First-principles data

Calculations on an O monovacancy adjacent to H at an interstitial site in rutile GeO<sub>2</sub> in P4<sub>2</sub>/mnm, tetragonal (charge +1, C2v symmetry, local vibrational mode: the 3rd highest of 3) with DFT-r2SCAN (remark: the H fills the vacancy) yield a harmonic wavenumber of 948 cm-1.

With r2SCAN+rVV10, we obtain for antipolar Pbca-ZrO<sub>2</sub> with 6.25% of the host cations replaced by lutetium and 1.56% of the oxygen sites left vacant to compensate (clamped to the polar phase's (001) plane at +2% biaxial strain, in its own lowest orientation, one quasi-random Zr30Lu2O63 cell) (remark: not checked against measurements) a calculated band gap (counting any defect levels) of 3.79 eV.

With RPBE//rev-vdW-DF2, we obtain for Si<sub>3</sub>H<sub>8</sub>* scission to SiH<sub>3</sub>SiH<sub>2</sub>SiH<sub>2</sub>* + H* over Ni-terminated δ-phase Ni<sub>2</sub>Si (100) (lattice axes b < a < c) carrying 5.7 preadsorbed CO per nm² (1.05 nm² cell) (remark: not checked against measurements; the layer rearranges into a higher form than its reference, and a lower one may exist; it may split as it lands) a reaction energy (each species adsorbed separately) of -0.15 eV.

With LAK ΔSCF on r2SCAN geometries, we obtain for an In atom (neighbours O at 2.09, 2.12, 2.14 and 2.21 Å; H at 1.75 Å; nearest metal Ga at 3.11 Å; 1.75 Å from the defect) at an O vacancy with one H 2.2 Å away (charge -1; as H on metal; the missing O was bonded to 4 In; the metals nearest to the vacant site are In at 1.8 Å, In at 2.0 Å, In at 2.4 Å, In at 2.6 Å and In at 3.7 Å) in amorphous In-Ga-Zn oxide (In:Ga:Zn = 3:1:1) (remark: not checked against measurements; a learned potential made the glass; it may ionize in a larger cell; metals trap two of the electrons, and in HSE06 such forms are almost never as stable as charge +1; without the cell's charged background, about 0.2 eV higher per unit of positive charge) a core-level In 3d binding-energy shift (relative to its element's mean in the defect-free film) of -0.16 eV.

Calculations on the reaction IrCp(CO)2* → Ir(cyclo[CCHCHCHCH])(CO)2* + H* on Ir(211) precovered with 7.7 O per nm² (1.82 nm² cell) with harmonic transition-state theory on r2SCAN+rVV10//rev-vdW-DF2 (remark: the same calculation in rev-vdW-DF2 missed its lab check on clean surfaces' barriers; may be too fast, as any rise to the separated fragments isn't counted; further bonds break past the saddle) yield a log10 of the reaction probability per collision from the gas (300 °C, if the layer doesn't block it) of 0.0.

Calculations on a regular N atom (as a self-trapping site) near the interface of SiO2 on Si3N4 (3.1 Å into the amorphous Si3N4 from interface 1, at a site bonded to 3 Si) with DFT-HSE06 (remark: one site in one model; this method missed its lab check) yield a transition level above valence band of amorphous Si3N4 (0/-1) of 3.36 eV, a transition level below conduction band of amorphous Si3N4 (0/-1) of 1.08 eV, a transition level above valence band of amorphous SiO2 (0/-1) of 5.78 eV and a transition level below conduction band of amorphous SiO2 (0/-1) of 1.70 eV.

Calculations on the reaction Si2H6* → SiH3SiH2* + H* on Si-terminated tetragonal MoSi2(112) precovered with 6.5 Br per nm² (1.24 nm² cell) with r2SCAN+rVV10//rev-vdW-DF2 (remark: the same calculation in rev-vdW-DF2 missed its lab check on clean surfaces' barriers; the layer has a lower arrangement that the search missed; the surface itself rearranges) yield an energy of the transition state relative to the gas-phase reactant of 0.49 eV.

With r2SCAN+rVV10, we obtain for a surface Si atom (bonded to F and 2 Si, and to C of the adsorbate; 1.3 Å below the adsorbate-free surface's top heavy atom) beside reacted hexafluoroacetylacetone (enol) (inserted into a surface Si-Si bond) on Si(100)-(2×1), with one F on each dimer atom (coverage 0.85 per nm²) (remark: other products may be lower) a bond length Si-F of 1.61 Å, a bond length Si-Si of 2.36 Å and a bond length Si-C (to the adsorbate) of 1.96 Å.

With RPBE-D3//r2SCAN+rVV10, we obtain for SiMe3Cl adsorbed on hydroxylated monoclinic ZrO2(001), with 7.5 bridging OH per nm² (coverage 0.93 per nm², reacted: split into SiC3H9 (on O) and Cl (on Zr), 1 Si-Cl bond opened) (remark: not checked against measurements; other products may be lower) a reactive adsorption energy from the gas (negative if exothermic) of -0.88 eV.

Calculations on the reaction BH3* → BH2* + H* on Mo(110) precovered with 2.3 acac per nm² (1.75 nm² cell, acac: acetylacetonate) with harmonic transition-state theory on RPBE//rev-vdW-DF2 (remark: the layer has a lower arrangement that the search missed; the barrier may be too high, as the path starts above the reactants' lowest state) yield a log10 of the forward rate constant in s⁻¹ (200 °C) of 9.4, a log10 of the forward rate constant in s⁻¹ (300 °C) of 10.1 and a log10 of the forward rate constant in s⁻¹ (400 °C) of 10.7.

Calculations on Hf(CH3O)(MeCp)2(NH3) adsorbed on Hf/N-terminated HfN(100) with rev-vdW-DF2 yield a longest C-C bond length within the adsorbate of 1.50 Å, a Hf-O bond length within the adsorbate of 2.15 Å, a C-O bond length within the adsorbate of 1.42 Å and a Hf-N bond length within the adsorbate of 2.48 Å.

Calculations on the reaction GaCl(g) + H* → GaHCl* (insertion in a surface bond) at a surface Al atom on AlN(0001) surface with hydrogen adatoms (H on three top atoms in four, 1.00 nm² cell) with r2SCAN+rVV10 (remark: other bonds change too) yield a zero-point correction to the activation barrier (from the start of the path) of -0.03 eV, a zero-point correction to the transition-state energy (relative to the separated reactants) of 0.01 eV and a zero-point correction to the reaction energy (from the separated reactants to the product) of 0.04 eV.

With HISS + one-dimensional multiphonon theory with HSE06 coupling, we obtain for a La atom occupying a Hf lattice site adjacent to a Zr atom occupying a Hf lattice site in monoclinic HfO<sub>2</sub> (net spin 2 μB at charge +1 and 1 μB at charge 0) (remark: the host also self-traps holes; from an extrapolated curve; near or past the s-wave limit, so it only shows fast capture; such values missed their lab check badly, and real capture can be far faster) a direct multiphonon capture cross-section at 300 K (hole capture at charge 0) of 8e-15 cm².

With rev-vdW-DF2, we obtain for atomic Rh adsorbed on Al/Rh-terminated RhAl(110) precovered with 3.0 Cl per nm² (1.01 nm² cell) (remark: this method missed its lab check on clean surfaces) a formation energy (against Rh(s)) of 1.10 eV and a change in adsorption energy from the clean surface (positive if weaker) of 0.07 eV.

Calculations on an O atom (bonded to 3 In; 2.70 Å from the defect) at interstitial H (charge +1; as a hydroxyl; nearest metals In at 2.6 Å, In at 2.8 Å, In at 2.9 Å, In at 2.9 Å and In at 3.1 Å) in a-InZnO (In:Zn = 5:1) with HSE06 on r2SCAN geometries (remark: such values missed their lab check; a learned potential made the glass) yield a quadrupole coupling C_Q of ¹⁷O of 3.96 MHz.

With ωB97X-D3(BJ), we obtain for gaseous Ru(cyclo[C(CHCH3)CHCHCHCH])(cyclo[CHCHCHCHN]) a dipole moment of 1.70 D.

With rev-vdW-DF2, we obtain for CH<sub>3</sub>CH(CH<sub>3</sub>)OH* → CH<sub>3</sub>C(CH<sub>3</sub>)OH* + H* on Pt(111) (remark: this method missed its lab check; further bonds break past the saddle) an activation barrier from the adsorbed reactant of 0.49 eV and an energy of the transition state relative to the gas-phase reactant of -0.26 eV.

With DFT-HSE06, we obtain for a Ge atom occupying an Al lattice site adjacent to a La atom occupying an Al lattice site in α-Al<sub>2</sub>O<sub>3</sub> in R-3c, rhombohedral (charge 0, spin 1/2, about C1 symmetry, nucleus: O with 3 Al at 1.84 to 1.96 Å and 1 Ge at 1.94 Å, 1.94 Å from the atom with the most spin) (remark: this charge is never the stable one) a net p spin on the atom (in its PAW sphere) of 0.109 electrons.

With G0W0@ωB97X-D3(BJ)//ωB97X-D3(BJ), we obtain for gaseous RhBr(CO)2 (name: bromodicarbonylrhodium) (remark: not checked against measurements) a binding energy of occupied level 13 (counted from the highest, with levels of like energy grouped) of 23.0 eV and a binding energy of occupied level 14 (counted from the highest, with levels of like energy grouped) of 35.9 eV.

Calculations on the decomposition of SiHCl<sub>3</sub>* to SiHCl<sub>2</sub>* + Cl* over silicon-terminated Mo<sub>3</sub>Si(110) with preadsorbed bromine (7.4 atoms/nm²) (1.35 nm² cell) with RPBE//rev-vdW-DF2 (remark: the barrier may be too high, as the path starts above the reactants' lowest state; the layer rearranges into a higher form than its reference, and a lower one may exist; a lower path may have been missed) yield an energy of the transition state relative to the gas-phase reactant of 3.67 eV.

Calculations on an ordered monolayer of the amine C18H39N (R-NH2 → RNH2*, R = octadecyl) on pristine (110) face of RuAl with rev-vdW-DF2 (remark: not checked against measurements; r2SCAN+rVV10's magnetism here may be an artefact; a small difference, which magnifies errors) yield a reaction energy per added molecule (on going from 3.19 to 3.99 per nm², negative if favourable) of -2.0 eV and a reaction energy per added molecule (on going from 3.99 to 5.32 per nm², negative if favourable) of -2.0 eV.

Calculations on the TS geometry for migration of atomic chlorine into the IrSi(011) surface terminated by Si (axes b < a < c, 1.3 Cl atoms/nm², between its most stable site up to 2.15 Å deep and that 2.15 to 4.3 Å deep) with rev-vdW-DF2 (remark: a whole plane shifted sideways, so it may depend on the slab's size; the saddle leads to a state with a displaced host atom) yield a vibrational frequency of Cl in the fixed host (lower of two modes across the path) of 222 cm⁻¹ and a vibrational frequency of Cl in the fixed host (higher of two modes across the path) of 242 cm⁻¹.

With HSE06 ΔSCF on r2SCAN geometries, we obtain for an O atom (of a hydroxyl; neighbours In at 2.11 Å (which has 6 O), Zn at 2.13 Å (5 O); H at 1.008 Å; 1.01 Å from the defect) at interstitial H (charge +1; as a hydroxyl; nearest metals In at 2.5 Å, In at 2.6 Å, Zn at 2.6 Å, In at 2.7 Å and Zn at 2.7 Å) in a-In–Ga–Zn–O with cation ratio In:Ga:Zn = 5:1:3 (remark: a learned potential made the glass; without the cell's charged background, about 0.2 eV higher per unit of positive charge) a core-level O 1s binding-energy shift (relative to its element's mean in the defect-free film) of 1.12 eV.

Calculations on vacancy-mediated migration of Sc in Ir1 O2 in P4<sub>2</sub>/mnm, tetragonal (on Ir's site, paired with a vacancy of Ir) with PBEsol on r2SCAN geometries (remark: not checked against measurements) yield a solute-vacancy binding energy (positive if they attract) of 0.02 eV.